Simulation summary

HSE06 run on zinc-blende Si0.5Ge0.5 [F-43m, no. 216], rhenium-on-silicon substitution, ordered compound, not a random alloy, M_tot(q = +1) = 2 μB, M_tot(q = 0) = 1 μB finished: configuration coordinate displacement ΔQ for the +1/0 transition = 0.83 amu^½ Å, maximum atomic displacement between charge states +1 and 0 = 0.04 Å
HSE06 run on near-interfacial H_i defect in an a-Al2O3/a-In3GaZn2O8 stack, depth of 3.3 Å in amorphous In3GaZn2O8 from interface 2, 1 O neighbor(s) in charge state +1, 1 In and 1 Zn neighbor(s) in charge state -1 (remark: one site in one model; one charge is only metastable; the glass itself may hold the carrier; this method missed its lab check; includes rebonding) finished: configuration coordinate displacement ΔQ for the +1/-1 transition = 18.2 amu^½ Å
r²SCAN run on quartz (SiO2) [P3_221, no. 154], carbon at an interstitial site, net magnetization 1 μB (q = -1), 0 μB (q = -2) finished: configuration coordinate displacement ΔQ for the -1/-2 transition = 1.91 amu^½ Å, maximum atomic displacement between charge states -1 and -2 = 0.18 Å
DD-r2SCAN run on InGaZnO4 [P2/m], Li on Zn's site next to a vacancy of In, with its cations ordered, on the In site with 6 O neighbours at a mean 2.19 Å, net spin 1 μB at charge -1 and 2 μB at charge -2, in a metastable form at charge -1 (remark: may be a broken-symmetry spin state; one charge is never the lowest (negative U)) finished: configuration coordinate displacement ΔQ for the -1/-2 transition = 3.29 amu^½ Å, maximum atomic displacement between charge states -1 and -2 = 0.20 Å
HSE06 run on 4H-SiC [P6_3mc, no. 186], sulfur-on-silicon substitution, Si_k site, net magnetic moment 1 μB when the charge is +1 and 0 μB when it is 0 (remark: the same atoms are lower as another defect) finished: configuration coordinate displacement ΔQ for the +1/0 transition = 0.92 amu^½ Å, maximum atomic displacement between charge states +1 and 0 = 0.13 Å
r²SCAN run on baddeleyite-type HfO2, lead-on-hafnium substitution, net magnetization 1 μB (q = -1), 0 μB (q = -2) (remark: one charge is never the lowest (negative U)) finished: configuration coordinate displacement ΔQ for the -1/-2 transition = 1.69 amu^½ Å, maximum atomic displacement between charge states -1 and -2 = 0.13 Å
HISS run on beta-Si3N4, iron-on-silicon substitution, net magnetization 5 μB (q = -1), 4 μB (q = -2) finished: configuration coordinate displacement ΔQ for the -1/-2 transition = 0.73 amu^½ Å, maximum atomic displacement between charge states -1 and -2 = 0.07 Å
r²SCAN run on ordered Hf0.5Zr0.5O2 [Pc, no. 7], manganese-on-hafnium substitution, net magnetization 3 μB (q = 0), 4 μB (q = -1) finished: configuration coordinate displacement ΔQ for the 0/-1 transition = 2.80 amu^½ Å, maximum atomic displacement between charge states 0 and -1 = 0.34 Å
DD-r2SCAN run on baddeleyite (ZrO2), tellurium-on-oxygen substitution, on O bonded to 3 Zr at 2.09 Å on average, magnetization 1 μB per cell at charge +1 and 0 μB per cell at charge 0 (remark: it has rearranged away from the named sites; one charge is never the lowest (negative U)) finished: configuration coordinate displacement ΔQ for the +1/0 transition = 3.55 amu^½ Å, maximum atomic displacement between charge states +1 and 0 = 0.22 Å
HSE06 run on Ge, selenium on a lattice site, net magnetization 1 μB (q = +1), 0 μB (q = 0) finished: configuration coordinate displacement ΔQ for the +1/0 transition = 0.48 amu^½ Å, maximum atomic displacement between charge states +1 and 0 = 0.01 Å
HISS run on α-Al2O3 [R-3c, no. 167], phosphorus-on-oxygen substitution, net magnetization 1 μB (q = +4), 0 μB (q = +3) (remark: it has rearranged away from the named sites; an unsure charge correction) finished: configuration coordinate displacement ΔQ for the +4/+3 transition = 2.57 amu^½ Å, maximum atomic displacement between charge states +4 and +3 = 0.40 Å
HSE06 run on near-interfacial O_i defect in an a-HfO2/a-InGaZn4O7 stack, depth of 1.2 Å in amorphous HfO2 from interface 1, 2 O neighbor(s) in charge state +2, 2 Hf and 1 Zn neighbor(s) in charge state -2 (remark: one site in one model; a metastable level; the glass itself may hold the carrier; the defect moves or rebonds away from this site; this method missed its lab check; includes rebonding) finished: configuration coordinate displacement ΔQ for the 0/-1 transition = 6.6 amu^½ Å